Calculated properties

Calculations on an O atom (neighbours Ga at 1.91 Å (which has 4 O), In at 2.14 Å (5 O), Zn at 2.20 Å (3 O), In at 2.21 Å (4 O); 2.54 Å from the defect) at an O vacancy holding one H (charge +1; as H on metal; the missing O was bonded to 1 In, 1 Ga and 2 Zn; nearest metals Zn at 1.7 Å, Zn at 1.9 Å, Ga at 2.2 Å, In at 2.5 Å and Zn at 3.1 Å) in amorphous InGaZnO$_4$ with a low mass density of 4.75 g cm⁻³ with HSE06 on r2SCAN geometries (remark: such values missed their lab check; a learned potential made the glass) yield a quadrupole coupling C_Q of ¹⁷O of 2.28 MHz and a field-gradient asymmetry η of 0.57.